SiC (silicon carbide) (space group P3m1) | r2SCAN (remark: signs depend on the cell's orientation) | ions' part of the Pockels coefficient (r51) -0.24 pm/V | ions' part of the Pockels coefficient (r22) -0.20 pm/V | ions' part of the Pockels coefficient (r33) 0.63 pm/V
ordered Bi$_2$Te$_{1.5}$Se$_{1.5}$ (space group R3m), conduction-band electrons | r2SCAN + SOC (remark: The undoped crystal's own electrons and holes change the coefficient by 10 μV/K or more up to 10¹⁹ per cm³ at 300 K, up to 10¹⁹ at 600 K and up to 10²⁰ at 900 K, and the second set's often at heavier doping and lower temperature too. Those values, of which some even have their sign reversed, hang on the gap, and on giving electrons and holes the same relaxation time. r2SCAN usually makes a gap too narrow. HSE06 gives these bands a gap of 0.17 eV) | highest power factor over relaxation time (300 K) 2.2 ×10¹⁰ W/(m K² s) | highest power factor over relaxation time (600 K) 8.0 ×10¹⁰ W/(m K² s) | highest power factor over relaxation time (900 K) 17 ×10¹⁰ W/(m K² s)